First-principles data

1. BaAgAl2Si (Imm2, no. 44): PBEsol compression modulus 67 GPa
2. Ti3TaC (Pm-3m): vdW-DF-cx E_form -0.30 eV per atom
3. AgSb (P21/m): MS-PBEl electronic density of states near the Fermi level (within about 0.2 eV) 0.380 states/eV per atom, avg. Fermi velocity vF 10.00 10⁵ m/s
4. Ba3SnS4 (Pmm2, no. 25), under an applied pressure of 6 GPa: HSE12s+SOC cell volume per atom 26.7 A^3/atom
5. InSbS3 (Cmc2_1, no. 36): rVV10 cell volume per atom 24.8 A^3/atom
6. W2SnSeS4Te (Cm, no. 8): rVV10 (remark: doubtful: the gap is so narrow that the bands may be crossed or inverted) calculated E_gap 0.10 eV
7. TiNb2Sb (P42/mmc): MACE-MPA-0 (machine-learned potential) softest optical mode frequency at q = 0 (negative if unstable) 98.17 cm^-1
8. RbAu3Si (R3m, no. 160): PET-OMat-S (machine-learned potential) cell volume per atom 24.1 A^3/atom
9. SrPd2Si2 (I4/mmm, no. 139): PBEsol ab-plane electron-phonon resistivity at 300 K 24.73 μΩ-cm, phonon contribution to the c-axis resistivity at 300 K 18.20 μΩ-cm, electron-phonon mass enhancement parameter λ 0.520, 300 K electron mean free path 5.591 nm
10. GeSi2 (P-3m1, no. 164), under an applied pressure of 1.5 GPa: HSE06 calculated minimum direct band gap 2.002 eV
11. LaTi2Ni (P4/mmm, no. 123): PBEsol cell volume per atom 18.1 A^3/atom
12. In2GaSe3 (C2/m, no. 12): rVV10 me* 0.12 m_e